Calculated properties

compound  space group  theory  theoretical density [g/cm^3]  energy above the lowest-energy combination of other phases [meV per atom]  cohesive energy (E_coh) [eV per atom]  Fermi-level density of states [per eV per atom]
Th3Ir  I-42m  r²SCAN  13.40  83  6.74  1.26
LiCaAg  Pnma  r²SCAN  3.62  -8  2.39  0.44